Calculated properties

Crystal & Symmetry & Method & Remark & Formation enthalpy [eV per atom] \\
\hline
Ag2ZnSiO4 & Pc & WC & doubtful: it includes the strain energy of another functional's geometry & -1.4 \\